First-principles data

monoclinic La3BiIn4O12 (Pm) | SevenNet-0 (machine-learned potential) | V/N 14 Å³ per atom
trigonal Mo4S7Te (P3m1), neutral sulfur-site vacancy (VS) (site 1 of 7), 36-atom cell, from the pure elements | rVV10 | ΔEf 3.1 eV
orthorhombic Y2Rh2Zn(010) (Immm), 5.8 Å film | r2SCAN (remark: doubtful) | electronic density of states near the Fermi level (within about 0.2 eV) 0.464 states/eV per atom
Fe2TlS2 (I4/mmm), (100) surface, 3.6 Å film | BEEF-vdW (remark: doubtful: it includes the strain energy of another functional's geometry) | surface energy σ 0.8 J m-2
SrNiO3 (P63mc), (10-10) surface, 9.3 Å film | LDA+U | theoretical bandgap 1.5 eV
InGaPAs (Pmm2), (010) surface, 6.1 Å film | PBEsol | surface energy σ 0.7 J m-2
anorpiment (As2S3), cadmium atom occupying an arsenic lattice site (CdAs) (site 1 of 4), 1 in 16 | rVV10 | a-axis lattice constant 6.026 Å | b-axis lattice constant 8.675 Å | cell length c 10.09 Å | average distance from the dopant site to its 3 nearest neighbors 2.514 Å | per-atom volume change ΔV/V0 -0.226 %
trigonal Sr6Rh2Ag (P-31m) | BEEF-vdW | electronic density of states near the Fermi level (within about 0.2 eV) 0.593 states/eV per atom
tetragonal Ca4InSb (P4/mmm), neutral antimony on the calcium site (SbCa), 24-atom cell | TM | electronic density of states near the Fermi level (within about 0.4 eV) 0.463 states/eV per atom
tetragonal Ba4Ru4AsP3F4 (I4mm) | vdW-DF-C09 (remark: doubtful: it includes the strain energy of another functional's geometry) | alloy formation enthalpy from the P4/nmm parent compounds BaRuPF and BaRuAsF -0.055 meV per atom
rhombohedral Pt6Zn8Al(0001) (R-3), 10.3 Å film | PBEsol | electronic density of states near the Fermi level (within about 0.2 eV) 0.408 states/eV per atom
monoclinic TeS2 (C2) | r2SCAN+D3(BJ) (remark: doubtful: it relaxed to a cell whose proportions differ from the given one's by over 8%) | V/N 27 Å³ per atom
orthorhombic NiIn2(100) (Fddd), 7.9 Å film | HSE06 (remark: doubtful: it includes the strain energy of another functional's geometry) | surface energy σ 0.8 J m-2
tetragonal PdZn3(100) (I4/mmm), 7.4 Å film | HSE06 (remark: doubtful: it includes the strain energy of another functional's geometry) | surface energy σ 1.3 J m-2
orthorhombic Mg2La3Cd (Amm2) | SCAN (remark: doubtful: it includes the strain energy of another functional's geometry) | alloy formation enthalpy from the I4/mmm parent compounds MgLa2 and MgCd2 -70.83 meV per atom
monoclinic MgCdZn3O5 (Cm), neutral zinc-site vacancy (VZn) (site 2 of 3), 30-atom cell, from the pure elements | r2SCAN | ΔEf 6.4 eV
orthorhombic Ag3Cu7(110) (Pmmm), 4.0 Å film | r2SCAN (remark: doubtful: the cells may differ in a second way, such as a distortion that only some of them made, so their differences needn't come from the stated change) | WF 4.5 eV
tetragonal RhGa3(100) (P42/mnm), 16.2 Å film | N12 | WF 4.2 eV
Ir3Se2Te4 (C2/m) | HSE06 (remark: doubtful: it includes the strain energy of another functional's geometry) | formation energy per atom -0.5 eV per atom
triclinic FeCo4Ni7 (P-1) | MEAM (force field) | bulk modulus B 195 GPa
monoclinic Sr2Zr3O8(110) (C2/m), 16.9 Å film | HSE06 | surface energy σ 1.0 J m-2
trigonal Hf2S(11-20) (P-3m1), 10.3 Å film | r2SCAN+SOC | electronic density of states near the Fermi level (within about 0.2 eV) 0.490 states/eV per atom
monoclinic Ca2Pt2In3Sn (Cm) | HSE12s | electronic density of states near the Fermi level (within about 0.4 eV) 0.304 states/eV per atom
orthorhombic Ti5VSn2O2 (Amm2) | optPBE-vdW | theoretical bandgap 0.0 eV
hexagonal Ti2PtAl3 (P63/mmc), neutral titanium on the aluminum site (TiAl), 36-atom cell | r2SCAN (remark: doubtful) | cell spin magnetic moment 13.33 μB
rhombohedral Sb4Te3 (R-3m), hafnium atom occupying an antimony lattice site (HfSb) (6-fold site), 1 in 16 | PBEsol | energy of substitution -1.0 eV
trigonal BaGa2Ge2 (P-3m1) | r2SCAN | a-axis lattice constant 4.299 Å | cell length c 7.757 Å
monoclinic Pt5Se7Te3 (Cm), sheet, 1 layer | r2SCAN (remark: doubtful) | ionization energy 5.7 eV
monoclinic Sc4Ni2GaGe4(110) (C2/m), 3.8 Å film | HSE06 | theoretical bandgap 0.0 eV
monoclinic Mg6ZnAl (C2/m), tin atom occupying a zinc lattice site (SnZn), 1 in 4 | PBEsol (remark: doubtful) | energy of substitution -0.2 eV
AuAg4In7 (Amm2), neutral In vacancy (6-fold site), 24-atom cell | r2SCAN | electronic density of states near the Fermi level (within about 0.4 eV) 0.358 states/eV per atom
monoclinic Pd5AuAl6 (P2/m) | PBEsol | formation energy per atom -0.8 eV per atom